r²SCAN+rVV10 predicts that SrMn₂As₂ in P3̄m1 has a calculated density of 5.04 g/cm^3, an E_hull (compound itself excluded from the hull) of -124 meV per atom and a cohesion energy of 3.92 eV per atom.

DFT-r2SCAN gives ScNi₂Si₂ in I4/mmm a calculated density of 5.29 g/cm^3, an E_hull (compound itself excluded from the hull) of -48 meV per atom, a cohesion energy of 5.34 eV per atom and a DOS at the Fermi level of 0.68 per eV per atom.

DFT-r2SCAN predicts that TlS in Pa3̄ has a calculated density of 5.97 g/cm^3, an E_hull (compound itself excluded from the hull) of 107 meV per atom and a cohesion energy of 2.75 eV per atom. Experimentally, TlS (tetragonal, I4/mcm) has a density of 7.61 g/cm³.

DFT-r2SCAN gives Cr₂S₂Cl in Pnma a calculated density of 3.60 g/cm^3, an E_hull (compound itself excluded from the hull) of 56 meV per atom, a cohesion energy of 3.91 eV per atom and a DOS at the Fermi level of 0.34 per eV per atom.

r²SCAN+rVV10 predicts that Cs₂SnAs₂ in Ibam has a calculated density of 4.52 g/cm^3, an E_hull (compound itself excluded from the hull) of -42 meV per atom and a cohesion energy of 2.83 eV per atom.

DFT-r2SCAN predicts that KLiSrH₄ in I4mm has a calculated density of 2.24 g/cm^3 and an E_hull (compound itself excluded from the hull) of 22 meV per atom.

r²SCAN+rVV10 gives AcPdBi in F4̄3m a calculated density of 10.17 g/cm^3, an E_hull (compound itself excluded from the hull) of 7 meV per atom and a cohesion energy of 4.64 eV per atom.

DFT-r2SCAN predicts that Be₂AlF₇ in P4̄m2 has a calculated density of 2.57 g/cm^3, an E_hull (compound itself excluded from the hull) of 65 meV per atom and a cohesion energy of 5.32 eV per atom.

DFT-PBE predicts that V₃Ir₅ in Cmmm has a calculated density of 16.50 g/cm^3, an E_hull (compound itself excluded from the hull) of 42 meV per atom, a cohesion energy of 7.08 eV per atom and a DOS at the Fermi level of 1.04 per eV per atom.

DFT-r2SCAN predicts that HfCrB4 in Pbam has a calculated density of 8.52 g/cm^3, an E_hull (compound itself excluded from the hull) of 24 meV per atom, a cohesion energy of 6.46 eV per atom and a DOS at the Fermi level of 0.27 per eV per atom.

DFT-r2SCAN predicts that LaScSe₃ in Cmcm has a calculated density of 5.52 g/cm^3, an E_hull (compound itself excluded from the hull) of -6 meV per atom and a cohesion energy of 5.28 eV per atom.

r²SCAN+rVV10 predicts that PdSnTe in P2₁3 has a calculated density of 8.38 g/cm^3, an E_hull (compound itself excluded from the hull) of 27 meV per atom, a cohesion energy of 3.91 eV per atom and a DOS at the Fermi level of 0.248 per eV per atom.

rev-vdW-DF2 gives BNI in P2₁/c a calculated density of 4.25 g/cm^3 and an E_hull (compound itself excluded from the hull) of 8 meV per atom.

r²SCAN+U predicts that Sr₂CoMnO₆ in I4/mmm has a calculated density of 5.61 g/cm^3 and a DOS at the Fermi level of 0.44 per eV per atom.

DFT-r2SCAN predicts that La₃Cr₃O₈ in Pmmm has a calculated density of 6.75 g/cm^3, an E_hull (compound itself excluded from the hull) of 91 meV per atom, a cohesion energy of 6.21 eV per atom and a DOS at the Fermi level of 0.05 per eV per atom.

r²SCAN+rVV10 predicts that ZnSi₄P₄Br₂ in R3̄m has a calculated density of 3.21 g/cm^3, an E_hull (compound itself excluded from the hull) of 39 meV per atom and a cohesion energy of 3.84 eV per atom.